crystal; symmetry; system; functional; frequency at 50% cumulative lattice thermal conductivity [cm⁻¹]; frequency at 90% cumulative lattice thermal conductivity [cm⁻¹]
CoCr2Se3S; Cm; at 600 K; r2SCAN; 59; 130
trigonal YFeTeO6; P-31c, trigonal; 600 K; r2SCAN+U; 72; 192
monoclinic MgGeB2O6; C2/c, monoclinic; 600 K; r2SCAN; 93; 352
rhombohedral MgIn4SnS8 (magnesium indium tin sulfide); R3m, rhombohedral; 300 K; r2SCAN; 30; 80
In4GeS4; Pa-3; at 600 K; r2SCAN; 22; 43
orthorhombic Ga5P3Te2S; Pmm2, orthorhombic; 600 K; r2SCAN; 47; 101
CrAsTe; P213; at 600 K; r2SCAN; 60; 89
tetragonal Cu4TiS4 (copper titanium sulfide); I-42m, tetragonal; 300 K; r2SCAN; 40; 70
NiCo(TeO3)2; C2; at 600 K; r2SCAN+U; 42; 242
orthorhombic IrGe (iridium germanide); Pnma, orthorhombic; 300 K; r2SCAN; 46; 117
orthorhombic Ti2VO6 (titanium vanadium oxide); Pnnm, orthorhombic; 300 K; r2SCAN+U; 72; 246
monoclinic MgAsS3; C2/m, monoclinic; 600 K; r2SCAN+rVV10; 51; 134